## ordered Ga₀.₇₅Al₀.₂₅P (P4̄3m, cubic), Na substitutional on Ga (Na_Ga), ordered alloy, at the chemical-potential limit that minimizes the defect formation energy, μ_Na = -0.71 eV and μ_Ga = -0.74 eV referenced to the elements
r2SCAN with HSE06 band edges + a polaron self-interaction correction results
remark: not checked against measurements
formation energy with Fermi level at valence band top (charge -1): 3.85 eV

## an extra Ti atom in fluorosilicate glass (SiOF) with 7% F, Fermi level at mid-gap
r2SCAN results
remark: not checked against measurements; the glass is a bond-switching model
most stable charge state: 1 e

## rutile SnO₂ (P4₂/mnm, tetragonal), Zn substitutional on Sn next to a F substitutional on O (Zn_Sn–F_O), charge 0, spin 1/2, about Cs symmetry, nucleus: Sn with 6 O at 2.03 to 2.09 Å, 4.8 Å from the atom with the most spin, mean of 2 alike
HSE06 results
net spin on the atom (in its Voronoi cell): 0.000 electrons

## the reaction RhCl3* + Zn* → RhCl2* + ZnCl* on Rh(111) precovered with 15.9 Zn per nm², 1.01 nm² cell
optB88-vdW//rev-vdW-DF2 results
remark: the same calculation in rev-vdW-DF2 missed its lab check on clean surfaces' barriers; only an estimate, as no saddle converged; a reactant or product has no intact minimum; it binds differently on the clean surface
energy of the transition state less that on the clean surface, both relative to the gas: 4.23 eV

## dimerized Si(100) (2×1) with a single H chemisorbed on every dimer atom, one impact of a neutral 15 eV Ar atom, normal-incidence trajectory aimed 0.1 Å off the centre of the widest gap between topmost atoms, 1.91 Å from Si 1.2 Å below the top and 0.15 Å from Si 2.5 Å below the top, slab at 0 K
PBEsol molecular dynamics results
remark: not checked against measurements; one trajectory, not a mean
number of the slab's bonds left broken (between the atoms that remain, after relaxing): 2
number of new bonds in the slab (between the atoms that remain, after relaxing): 2

## α-cristobalite SiO2(101) with 4.9 single silanols per nm², reaction Ta-O-H* + SiH(NMe2)3 → Ta-O-SiH(NMe2)2* + HNMe2 (next cycle's ligand exchange; following O-H* + TaCl5 → O-TaCl4* + HCl and then O-TaCl4* + H2O → O-TaCl3(OH)* + HCl and then O-TaCl3(OH)* + H2O → O-TaCl2(OH)2* + HCl and then O-TaCl2(OH)2* + H2O → O-TaCl(OH)3* + HCl and then O-TaCl(OH)3* + H2O → O-Ta(OH)4* + HCl; the grafted Ta is bonded to one O and one OH of the surface), 1.63 nm² cell
HSE06-D3(BJ)//r2SCAN+rVV10 results
remark: r2SCAN+rVV10 missed its lab check on barriers; a barrierless path may exist; a higher saddle may lie on the way; the saddle covers only a later part of the step; the saddle covers only part of the step
reverse barrier (from the adsorbed products): 0.60 eV

## BiSbTe₃ (P2/m, monoclinic), Ta substitutional on Sb (Ta_Sb), alloy with an ordered atomic arrangement
r2SCAN+rVV10 with HSE06 band edges results
remark: an unsure finite-size correction; a charge may not be stable; this method missed its lab check on levels
zero phonon line (hole capture at charge +1): 0.43 eV
relaxation energy (hole capture at charge +1): 0.12 eV
emission width at 300 K (hole capture at charge +1): 0.19 eV

## amorphous oxide with a metal composition of In:Ga:Zn = 1:2:1, O atom (bonded to 2 Ga and 1 Zn; 2.64 Å from the defect) at an O vacancy holding one H (charge -1; as H on metal; the missing O was bonded to 1 In and 2 Ga; nearest metals Ga at 1.9 Å, Ga at 1.9 Å, Zn at 3.0 Å, Ga at 3.1 Å and Ga at 3.2 Å)
r2SCAN results
remark: such values missed their lab check; a learned potential made the glass; it may ionize in a larger cell; metals trap two of the electrons, and in HSE06 such forms are almost never as stable as charge +1; includes a lasting rearrangement of the glass
quadrupole coupling C_Q of ¹⁷O: 5.19 MHz
field-gradient asymmetry η: 0.25

## HfO₂ (Pca2₁, orthorhombic), Y substitutional on Hf next to a N substitutional on O (Y_Hf–N_O), charge +1, at a 3-fold site of O, C1 symmetry, local vibrational mode: the only one, mainly a stretch of O-N
PBEsol at r2SCAN's lattice results
remark: its lab check passed, but had no case like this
harmonic wavenumber: 1059 cm-1

## TiSi₂ (Cmcm, orthorhombic), (011) facet, C49 structure, axes a < c < b, 15.5 Å slab, relaxed in the 1×1 cell, a corrugated cut whose sides interlock by 0.40 Å, with Si outermost on both sides, for the Ti atom 1.58 Å below the outermost atom
r2SCAN results
outward displacement from the bulk site: -0.01 Å
lateral displacement from the bulk site: 0.06 Å
Bader charge: 1.27 e
shortest Ti-Si distance: 2.551 Å

## alpha-Al2O3 (R-3c), C on Al's site next to a vacancy of O, net spin 0 μB at charge +3 and 1 μB at charge +2, in a metastable form at charge +2
r2SCAN results
remark: it has rearranged away from the named sites; one charge is never the lowest (negative U); an unsure charge correction; such barriers missed their lab check, and real ones can be far lower
Marcus capture barrier (electron capture at charge +3): 0.79 eV
classical capture barrier from the configuration-coordinate curves (hole capture at charge +2): 0.33 eV
Marcus capture barrier (hole capture at charge +2): 0.32 eV

## TS2 of H₂O₂-mediated oxidation of the Ga-As bond in the Ga(OH)₂(H₂O)-AsH₂ cluster (GaAs model) in aqueous solution, 4 further explicit waters, etchant at 1 mol/L, multistep oxidation; at this point: 2 H transfers
B3LYP-D4/C-PCM results
magnitude of the imaginary frequency: 978 cm-1

## amorphous In-Ga oxide (In:Ga = 3:1), In atom (neighbours O at 2.15, 2.18, 2.20, 2.21, 2.38 and 2.40 Å; nearest metal Ga at 3.11 Å; 4.97 Å from the defect) at an O vacancy with one H 2.6 Å away (charge 0; as H on metal; the missing O was bonded to 2 In and 1 Ga; the metals nearest to the vacant site are Ga at 1.9 Å, In at 2.3 Å, In at 2.3 Å, Ga at 3.0 Å and In at 3.4 Å)
r2SCAN results
remark: a learned potential made the glass; this form is never the stable one in HSE06
net s spin on the atom (in its PAW sphere): 0.001 electrons
net p spin on the atom (in its PAW sphere): 0.000 electrons
net d spin on the atom (in its PAW sphere): 0.000 electrons

## amorphous oxide with a metal composition of In:Ga:Zn = 1:3:2, Zn atom (bonded to 4 O; 3.68 Å from the defect) at interstitial H (charge -1; as H on metal; nearest metals Ga at 1.6 Å, Zn at 2.3 Å, Zn at 2.4 Å, Ga at 2.7 Å and Zn at 3.1 Å)
HSE06 on r2SCAN geometries results
remark: such values missed their lab check; a learned potential made the glass; usually not the lowest form at this charge
quadrupole coupling C_Q of ⁶⁷Zn: 27.6 MHz

## nitrogen substituting for oxygen near the interface of amorphous Al₂O₃ on amorphous InGaZnO₄, distance to interface 2 = 1.8 Å, in a-InGaZnO₄, nearest neighbors 2 × In, 2 × Zn
r2SCAN results
remark: one site in one model; includes a wider rearrangement of the stack; not converged with the cell's size; an unsure charge correction; the same calculation in HSE06 missed its lab check
effective correlation energy U (charge +4): 0.66 eV
effective correlation energy U (charge +3): 0.41 eV
effective correlation energy U (charge +2): -1.51 eV

## gaseous MoCl5(SH), name: pentachloro(sulfanyl)molybdenum
binary-encounter-Bethe (BEB) theory on G0W0 levels//ωB97X-D3(BJ) results
remark: not checked against measurements
electron-impact ionization rate coefficient (Maxwellian electrons, kT = 2 eV): 6.2e-16 m³/s
electron-impact ionization rate coefficient (Maxwellian electrons, kT = 3 eV): 5.6e-15 m³/s
electron-impact ionization rate coefficient (Maxwellian electrons, kT = 5 eV): 3.8e-14 m³/s
electron-impact ionization rate coefficient (Maxwellian electrons, kT = 10 eV): 2e-13 m³/s